Calculated properties

bilayer of boron phosphide on WSSe (Se-W-S from the bottom) in AbA Cb stacking, registry given bottom first, anions in caps, strained to a shared lattice constant a / optB86b-vdW (remark: not checked against measurements; sensitive to the choice of valence shells) / energy difference from the AbA Ba stacking: -27.47 meV per unit cell / interlayer distance between facing atomic planes: 3.277 Å